First-principles data

| Crystal | Symmetry | System | Functional | Remark | Surface energy per unit area [J/m^2] |
|---|---|---|---|---|---|
| ScHfGe4(010) surface | Amm2 | 5.7 Å thick | r2SCAN+SOC | doubtful: it includes the strain energy of another functional's geometry | 1.72 |
| Y2SnTe4(001) surface | C2/m | 6.8 Å thick | PET-MAD-S 1.6 (machine-learned potential) | - | 0.92 |
| Zr2FeSi2(100) surface | P4/mbm | 6.1 Å thick | GGA-PBEsol | - | 2.35 |
| Co3PdNi2 | P4/mmm | (101) surface, 9.8 Å film | vdW-DF2 | doubtful: it includes the strain energy of another functional's geometry | 1.64 |
| MnIrCoAl(110) surface | F-43m | 10.3 Å thick | GGA-PBEsol | - | 2.54 |
| NpCuPO(100) surface | P4/nmm | 7.4 Å thick | optPBE-vdW | doubtful: it includes the strain energy of another functional's geometry | 1.46 |
| Ti2N2S(010) surface | Cmc2_1 | 11.8 Å thick | HSE | - | 1.17 |
| Rb2TlBr3 | Immm | (010) surface, 10.1 Å film | HSE12 | doubtful: it includes the strain energy of another functional's geometry | 0.09 |
| PdIn(001) surface | P2_13 | 5.2 Å thick | HSE | doubtful: it includes the strain energy of another functional's geometry | 0.96 |
| EuHg | Pm-3m | (110) surface, 5.4 Å film | r²SCAN | - | 0.66 |
| Nb2WTiO8 | Cmmm | (010) surface, 6.9 Å film | HSE | doubtful: it includes the strain energy of another functional's geometry | 1.03 |
| HfPdAgIn(110) surface | F-43m | 7.0 Å thick | r2SCAN+rVV10 | - | 1.65 |
| BaPtBi3(010) surface | Pmn2_1 | 6.5 Å thick | r2SCAN+D3(BJ) | - | 0.45 |
| BaPdIn(010) surface | C2/m | 4.7 Å thick | r2SCAN+SOC | doubtful: it includes the strain energy of another functional's geometry | 0.78 |
| CaAg4P2(001) surface | P4_2/mnm | 10.2 Å thick | HSE | doubtful: it includes the strain energy of another functional's geometry | 0.74 |
| Fr2HCl(11-20) surface | R-3m | 14.2 Å thick | r2SCAN+SOC | doubtful: it includes the strain energy of another functional's geometry | 0.19 |
| MgIrZn(110) surface | I4mm | 8.9 Å thick | r2SCAN+SOC | doubtful: it includes the strain energy of another functional's geometry | 1.58 |
| Ag4Al3 | R3m | (11-20) surface, 5.8 Å film | r²SCAN | - | 0.96 |
| TlAt | Fm-3m | (001) surface, 3.5 Å film | PET-MAD-S 1.6 (machine-learned potential) | - | 0.13 |
| ordered ZnS0.4Se0.2Te0.4(11-20) surface | R3m | 6.0 Å thick | PET-OMAD-S+D3(BJ) (machine-learned potential) | - | 0.58 |
| Zn3S2Te(11-20) surface | P3m1 | 7.9 Å thick | GGA-PBEsol | - | 0.30 |
| Cs2SnCl2I2(100) surface | I4/mmm | 13.8 Å thick | r²SCAN | - | 0.15 |
| Ti4MoN4(100) surface | I4/m | 9.9 Å thick | HISS | doubtful: it includes the strain energy of another functional's geometry | 2.56 |
| RbAg2Cl3(010) surface | Immm | 8.2 Å thick | r²SCAN | - | 0.21 |
| FePt4Pd(110) surface | P4/mmm | 3.9 Å thick | HISS | doubtful: it includes the strain energy of another functional's geometry | 2.04 |
| K2CdSnS4(100) surface | I-4 | 14.5 Å thick | HSE | - | 0.22 |
| KCuTe(11-20) surface | P-6m2 | 11.0 Å thick | HSE | - | 0.33 |
| TaMnCo2(110) surface | Fm-3m | 8.3 Å thick | r²SCAN | - | 2.78 |
| LiYCu2P2(10-10) surface | P-3m1 | 13.6 Å thick | optB88-vdW | doubtful: it includes the strain energy of another functional's geometry | 1.74 |
| Ir(311) surface | - | 3.5 Å thick | r2SCAN+SOC | doubtful: it includes the strain energy of another functional's geometry | 2.94 |
| AuCu2(001) surface | I4_1/amd | 17.2 Å thick | GGA-PBEsol | - | 1.37 |
| ThCu2P2(11-20) surface | P-3m1 | 5.9 Å thick | r2SCAN+SOC | doubtful: it includes the strain energy of another functional's geometry | 1.21 |